Simulation summary

| Crystal | Space group | Method | Electrons per atom (filled shells, Pd 4d) | Band centre from the Fermi level (filled shells, Pd 4d) [eV] | Electrons per atom (filled shells, Zn 3d) | Band centre from the Fermi level (filled shells, Zn 3d) [eV] |
|---|---|---|---|---|---|---|
| tetragonal MgPd$_{14}$Zn | P4/mmm | r²SCAN | 9.3 | -2.53 | 10 | -6.91 |